Calculated properties

formula  symmetry  system  method  remark  calculated band gap [eV]  experimental value
monoclinic Pb2Ti4O9ClF  No. 8  -  DFT (PBEsol)  -  2.19  -
triclinic PtTeCl2  No. 2  -  vdW-DF-cx  -  1.09  -
rhombohedral BaRh2Zn  No. 160  -  r2SCAN+SOC  -  0.00  -
rhombohedral Ir4As4Te3Se  No. 146  -  SCAN0  -  2.38  -
(100) tetragonal CaAg2Zn2 surface  No. 139  t_film = 8.3 Å  DFT (PBEsol)  -  0.00  -
(001) orthorhombic MgH2OCl2 surface  No. 62  t_film = 11.3 Å  HSE12  -  4.17  -
(11-20) WC-type hafnium monosulfide surface  -  t_film = 8.4 Å  hybrid DFT (HSE06)  -  0.00  -
(10-10) hexagonal La3Pt2In3 surface  No. 189  t_film = 6.7 Å  hybrid DFT (HSE06)  -  0.00  -
HfSi2  P6222  (11-20) surface, 10.6 Å film  r2SCAN+D3(BJ)-ATM  -  0.00  bulk HfSi2 (Cmcm): band gap = 0 eV (metallic, no gap)
(010) monoclinic Zr6C5O surface  No. 12  t_film = 9.9 Å  hybrid DFT (HSE06)  -  0.00  -
tetragonal Os4Ga  No. 87  -  hybrid DFT (HSE06)  -  0.00  -
orthorhombic LaScPtNiZn4  No. 38  -  HISS  -  0.00  -
TiNi2Cu  P4/mmm  (110) surface, 10.7 Å film  vdW-DF3-opt1  -  0.00  -
(110) cubic TiNi2Sn surface  No. 225  t_film = 8.5 Å  DFT (PBEsol)  -  0.00  bulk TiNi2Sn (Heusler, Fm-3m): band gap = 0 eV (a metal, no gap)
Hf2NiAs  P21/m  -  optB88-vdW  -  0.00  -
AgSbSe3  C2/m  -  MS1  -  0.00  -
(11-20) rhombohedral MgHfAs2 surface  No. 166  t_film = 11.4 Å  hybrid DFT (HSE06)  -  0.31  -
(110) cubic Rh2CuAl surface  No. 225  t_film = 6.3 Å  hybrid DFT (HSE06)  -  0.00  -
orthorhombic Cu2HgSnTe4  No. 42  -  hybrid DFT (HSE06)  -  0.37  -
Ti4Al3  Cmmm  -  hybrid DFT (HSE06)  -  0.00  -
TiMoGe4  F222  (110) surface, 8.5 Å film  HSEsol  doubtful  0.21  -
Cd3ZnSTeSe2  Amm2  -  BEEF-vdW  -  0.00  -
(001) monoclinic In2Sn surface  No. 12  t_film = 19.5 Å  BEEF-vdW  -  0.00  -
(100) tetragonal IrPt surface  No. 129  t_film = 5.5 Å  DFT (PBEsol)  -  0.00  -
(110) tetragonal Ti2WRh surface  No. 123  t_film = 8.7 Å  DFT (r2SCAN)  -  0.00  -
monoclinic Y2NiF8  No. 12  -  HSEsol  -  6.00  -
ceria (CeO2)  Fm-3m  (110) surface, 9.5 Å film  hybrid DFT (HSE06)  -  3.17  bulk CeO2 (Fm-3m): band gap = 3.2 eV (approximate value)
(10-10) trigonal Rb2NaIrBr6 surface  No. 164  t_film = 12.7 Å  HLE17  -  2.22  -
(101) rutile iridium dioxide surface  -  t_film = 7.7 Å  r2SCAN+D3(BJ)  -  0.00  bulk IrO2 (rutile, P42/mnm): band gap = 0 eV (metallic, no gap)
trigonal NbTi2C3  No. 164  -  DFT-LDA  -  0.00  -
monoclinic SbSeCl  No. 12  two-dimensional structure, 1 layer thick  HSE06+D3  -  1.83  -
(11-20) trigonal GaAl3N2P2 surface  No. 156  t_film = 8.7 Å  HISS  -  2.33  -